monoclinic In₂TeS₂ [No. 9] (wavelength: 248) was studied in HSE06 with independent particles, where its absorption coefficient α at λ = 248 nm from the HSE06 band structure equals 70.02 per μm and its ion-clamped IPA dielectric constant computed on HSE06 bands equals 6.56.